DFT results

Crystal	Symmetry	Case	Theory	Remark	Result
tetragonal CeRu2Si2	I4/mmm	Ni_Si, dopant: Ni, 10%	r2SCAN	-	DOS near E_F (about ±0.4 eV) 0.880 states/eV per atom; spin polarization P close to the Fermi level 31.75 %; M_tot per cell 4.23 μ_B; maximum spin magnetic moment on a single atom 0.724 μ_B
AlB2-type NbB2	P6/mmm	-	r2SCAN	-	DOS near E_F (about ±0.4 eV) 0.323 states/eV per atom; maximum phonon frequency at Γ (simulation cell) 781.5 cm^-1
hexagonal LaPd2In	P6_3/mmc	Lu_La, 1 out of 8	r2SCAN	-	DOS near E_F (about ±0.4 eV) 0.498 states/eV per atom
hexagonal ScCd3	P6_3/mmc	Lu_Sc, 1 out of 6	optB88-vdW	-	DOS near E_F (about ±0.4 eV) 0.605 states/eV per atom
L10 NiCu	P4/mmm	Pt_Ni, dopant: Pt, 25%	LDA	doubtful: the average over energy may be far from the value at the Fermi level itself, and can even change the other way	DOS near E_F (about ±0.4 eV) 1.047 states/eV per atom
AuLiGa	F-43m	Cu substituting for Li, 25% Cu	LDA	-	DOS near E_F (about ±0.4 eV) 0.400 states/eV per atom
trigonal GeSi2C2Sn	P3m1	-	rev-vdW-DF2	-	DOS near E_F (about ±0.4 eV) 0.129 states/eV per atom
monoclinic TaMo3Se8	Cm	-	rVV10	-	DOS near E_F (about ±0.4 eV) 0.368 states/eV per atom
hexagonal VNb2N3	P-62m	-	PBEsol	-	DOS near E_F (about ±0.4 eV) 0.163 states/eV per atom
frohbergite (iron ditelluride)	-	-	r2SCAN	-	DOS near E_F (about ±0.4 eV) 0.106 states/eV per atom
trigonal TaMoSSe3	P3m1	ε_biaxial = +1%, strain plane (0001)	r2SCAN	doubtful	DOS near E_F (about ±0.4 eV) 0.358 states/eV per atom
orthorhombic ZrTiNbN3	Imm2	neutral Zr_Nb, 30-site supercell	BLYP	-	DOS near E_F (about ±0.4 eV) 0.395 states/eV per atom